{"compound": "Si2B11O10S7", "space_group": "P-3", "method": "r2SCAN+rVV10", "cell volume per atom [Å3/atom]": 13.0}
{"compound": "CsPt2Te3", "space_group": "R-3m", "method": "r2SCAN+rVV10", "cell volume per atom [Å3/atom]": 32.5}
{"compound": "Co₂RbF₆", "space_group": "P4/nmm, tetragonal", "method": "r2SCAN+U", "cell volume per atom [Å3/atom]": 14.2}
{"compound": "CdTlCsCl₄", "space_group": "P2₁/m, monoclinic", "method": "r2SCAN+rVV10", "cell volume per atom [Å3/atom]": 31.9}
{"compound": "Hf₃Sb", "space_group": "Pm3̄n, cubic", "method": "DFT (PBE)", "cell volume per atom [Å3/atom]": 21.7}
{"compound": "AuUTe", "space_group": "Pnma", "method": "r2SCAN meta-GGA", "cell volume per atom [Å3/atom]": 27.5}
{"compound": "YbPbS₂", "space_group": "R3̄m, rhombohedral", "method": "r2SCAN meta-GGA", "cell volume per atom [Å3/atom]": 24.4}
{"compound": "Ir₂ErSi", "space_group": "I4₁/amd, tetragonal", "system": "no spin", "method": "DFT (PBE)", "cell volume per atom [Å3/atom]": 17.9}
{"compound": "NaScIn2F6", "space_group": "Fm-3m", "method": "DFT (PBE)", "cell volume per atom [Å3/atom]": 16.6}
{"compound": "VAgLiO₄", "space_group": "Imma, orthorhombic", "method": "r2SCAN+U", "cell volume per atom [Å3/atom]": 11.5}
{"compound": "Au₂PdO₄", "space_group": "Immm, orthorhombic", "method": "r2SCAN+rVV10", "cell volume per atom [Å3/atom]": 13.1}
{"compound": "WTl₄O₅", "space_group": "I4̄, tetragonal", "method": "r2SCAN meta-GGA", "cell volume per atom [Å3/atom]": 24.6}